Calculated properties

Q: What does r²SCAN-D4//ωB97X-D3(BJ) give for the gas-phase dissociative ionization e⁻ + Co(CO)(NO)(PMe3) → Co(NO)(PMe3)⁺ + CO + 2 e⁻ (remark: not checked against measurements; a ground state's spin is unsure)?
A: The 0 K thermochemical limit for the reaction is 8.11 eV.

Q: What does CCSD(T)//ωB97X-D3(BJ) give for the gas-phase dissociative electron attachment e⁻ + GeMe3(OMe) → GeMe2(OMe)⁻ + CH3 (remark: not checked against measurements)?
A: The 0 K thermochemical limit for the reaction is 1.89 eV.

Q: What does PBE0-D3(BJ)//ωB97X-D3(BJ) give for the gas-phase dissociative ionization e⁻ + MnCp(CO)2(OH2) → Mn(CO)2(OH2)⁺ + Cp + 2 e⁻ (remark: not checked against measurements)?
A: The 0 K thermochemical limit for the reaction is 9.18 eV.

Task: estimate the ωB97M-V//ωB97X-D3(BJ) result for the gas-phase dissociative electron attachment e⁻ + Hf(OMe)4(NCMe) → Hf(OMe)3(NCMe)⁻ + OCH3 (NCMe: acetonitrile) (remark: not checked against measurements).
Answer: 0 K thermochemical limit for the reaction 2.74 eV